We ran r²SCAN on NaMnAlAs2 in Pmm2 and found that its density ρ is 3.53 g/cm3 and its cohesive energy E_c is 3.28 eV atom⁻¹.
When Tl2AgAuTe4 in I-4 is calculated with r²SCAN, the formation energy from the elements is -0.1 eV atom⁻¹.
We ran PBEsol on La2SnTe3 in P42/nmc and found that its full-QHA α_V/3 at 300 K (PBEsol) is 14.7 ppm/°C and its fraction of the positive thermal expansion canceled by negative-Grüneisen modes at 300 K (PBEsol) is 0.0 %.
We ran r²SCAN on Rh2FeAl in Fm-3m and found that its maximum atomic magnetic moment μ_max is 3.44 μ_B, its volume magnetization μ_0M is 0.99 T, its magnitude of the spin polarization at the Fermi level is 77 % and its energy of the lowest non-ferromagnetic order relative to the ferromagnetic state is 117.6 meV per magnetic atom.
When Tm5Al2Si in Fmmm is calculated with r²SCAN, the volume per atom is 24 A^3/atom.
We ran r2SCAN+U on Bi2FeCrO6 in R3 and found that its density ρ is 8.42 g/cm3 and its signed distance to the hull of all other phases (positive above) is 20 meV/atom.
We ran r²SCAN on Fe8Rh3Al in Imm2 and found that its formation energy from the elements is -0.2 eV atom⁻¹.
We ran r2SCAN+U on MnCr2O6 in P-1 and found that its maximum atomic magnetic moment μ_max is 2.68 μ_B, its volume magnetization μ_0M is 0.96 T, its magnitude of the spin polarization at the Fermi level is 100 % and its energy of the lowest non-ferromagnetic order relative to the ferromagnetic state is 10 meV per magnetic atom.
We ran r²SCAN on Hf2Ni7Si5 in I4/mmm and found that its volume per atom is 12 A^3/atom.
When Te7SCl2 in Cm is calculated with HSE06, the calculated electronic band gap is 1.2 eV.
When CaYbS2 in P4/mmm is calculated with r²SCAN, the density ρ is 5.15 g/cm3, the signed distance to the hull of all other phases (positive above) is 12 meV/atom, the cohesive energy E_c is 4.95 eV atom⁻¹ and the density of states at the Fermi level is 0.33 per eV per atom.
We ran r²SCAN on V3Sb2 in C2/m (no spin) and found that its density ρ is 7.46 g/cm3, its cohesive energy E_c is 4.04 eV atom⁻¹ and its density of states at the Fermi level is 0.759 per eV per atom. In experiments on V3Sb2 (Fe3Sn2 type, R-3m), the density is 7.27 g/cm³ (X-ray density, X-ray diffraction).
We ran PBE0 on Si2O2NF in P21 and found that its PBE0 band gap is 7.63 eV.
We ran r2SCAN+rVV10 on CoFeSe2 in P-4m2 and found that its maximum atomic magnetic moment μ_max is 3.10 μ_B and its volume magnetization μ_0M is 0.00 T.
When NiVO(PO4) in C2/c is calculated with r2SCAN+U, the transport spin polarization for the optimal current direction is 0.0 %, the maximal altermagnetic spin-splitting energy is 0.00 eV and the mean altermagnetic band splitting is 0.000 eV.
When LiAgPdI6 in R-3 is calculated with r2SCAN+rVV10, the volume per atom is 32 A^3/atom.
When Li2TiV3O8 in R-3m is calculated with r²SCAN, the maximum atomic magnetic moment μ_max is 1.24 μ_B, the volume magnetization μ_0M is 0.00 T and the energy of the lowest non-ferromagnetic order relative to the ferromagnetic state is -5 meV per magnetic atom.
We ran PBEsol on KYbV2O7 in C2 and found that its Hubbard-I promotion energy of an f electron into empty conduction states is 6.7 eV.
When Ra3PbO5 in P4/ncc is calculated with r²SCAN, the mass of O2 liberated in step 1 per unit mass of starting material is 1.7 %.
When Li2LaMg in F-43m is calculated with r²SCAN, the formation energy from the elements is 0.1 eV atom⁻¹.
We ran PBE on cesium chromium trichloride in Pm-3m and found that its magnetic moment per atom is 0.8 μB/atom.
When LiBaFeSe3 in C2/m is calculated with r2SCAN+rVV10, the volume per atom is 25 A^3/atom.
We ran r2SCAN+rVV10 on Na2TiSb2O8 in C2/m and found that its compression modulus is 83 GPa.
We ran the learned potential PET-OMATPES, at its own relaxed structure and not DFT's on UOsIrBe2 in P4/nmm and found that its volume after relaxation with a machine learning potential is 14.85 A^3/atom, its MLIP formation energy (MLIP-relaxed structures) is -0.228 eV atom⁻¹ and its machine-learned force field energy above the hull of competing phases at MLFF-optimised geometries is 285 meV/atom.
When tetragonal TlInSe2 in I4/mcm (start: r²SCAN) is calculated with GW (G₀W₀@r2SCAN), the calculated electronic band gap is 1.5 eV. Experimentally, it has a band gap of 1.22 eV (single crystal, 300 K, indirect).
When (C4H6O2)(Br2) in C2/m is calculated with r2SCAN+D4, the magnetic moment per atom is 0.0 μB/atom.
When Pd5Bi in Cmme is calculated with r²SCAN, the formation energy from the elements is -0.2 eV atom⁻¹.
We ran r2SCAN+rVV10 on CaZn2Sb2 in P-3m1 and found that its formation energy from the elements is -0.6 eV atom⁻¹.
When Na2NiF4 in P21/c is calculated with r2SCAN+U, the formation energy from the elements is -2.7 eV atom⁻¹.
When PtRh2O4 in Fmmm is calculated with r²SCAN, the formation energy from the elements is -0.6 eV atom⁻¹.
We ran r²SCAN on PaScOs2 in Fm-3m and found that its formation energy from the elements is -0.4 eV atom⁻¹.
When Co3Zn2 in P41212 is calculated with r²SCAN, the maximum atomic magnetic moment μ_max is 1.84 μ_B, the volume magnetization μ_0M is 0.97 T, the magnitude of the spin polarization at the Fermi level is 27 % and the energy of the lowest non-ferromagnetic order relative to the ferromagnetic state is 123 meV per magnetic atom.